Crystal, System, Method, Remark, Number of broken back bonds in the cell
initially clean AlN(10-10) with 3.2 adsorbed HF molecules per nm², 0.93 nm² cell, r²SCAN+rVV10, -, 0.0
"hydroxylated anatase TiO2(001), with 4.7 terminal OH per nm², after adsorbing 3.1 HF per nm²", 1.28 nm² cell, r²SCAN+rVV10, -, 0.0
"α-cristobalite SiO2(101) precovered with 4.9 F/nm², with 1.2 O/nm² each then replaced by 2 F", 1.63 nm² cell, r²SCAN+rVV10, -, 0.0
"initially bare Al(100), after adsorbing 25.1 F per nm²", 1.27 nm² cell, r²SCAN+rVV10, "a rebuilt layer, which a real surface needn't reach", 60
Ru(0001) with O preadsorbed in 25% of the hcp hollows (2×2) after an uptake of 4.0 × 10¹⁴ Cl atoms/cm², 1.01 nm² cell, r²SCAN+rVV10, "a rebuilt layer, which a real surface needn't reach", 4
"initially bare Mo(110), after adsorbing 7.2 N per nm²", 0.84 nm² cell, r²SCAN+rVV10, -, 0.0
initially bare m-ZrO2(-111) after adsorption of 5.3 HCl/nm², 1.33 nm² cell, r²SCAN+rVV10, "a rebuilt layer, which a real surface needn't reach", 4
"hydroxylated bixbyite Y2O3(111), with 3.1 bridging OH per nm², after adsorbing 3.1 HF per nm²", 1.94 nm² cell, r²SCAN+rVV10, "a rebuilt layer, which a real surface needn't reach", 1
"initially bare TiN(100) after substitution of 8.4 N per nm², each by 3 F", 0.71 nm² cell, r²SCAN+rVV10, "a rebuilt layer, which a real surface needn't reach", 5
"silicon (110) surface, fully hydrogen-terminated with one H per top Si atom, after adsorbing 4.8 H per nm²", 1.25 nm² cell, r²SCAN+rVV10, "a rebuilt layer, which a real surface needn't reach", 4
surface obtained from bare a-HfO2 by exchanging 2.5 O per nm² for 2 F apiece, 1.20 nm² cell, r²SCAN+rVV10, "a rebuilt layer, which a real surface needn't reach; one patch of a glass that a learned potential made", 3
"Ir(100) slab, initially bare, with H surface coverage of 0.9 atoms per square nanometre", 1.18 nm² cell, r²SCAN+rVV10, -, 0.0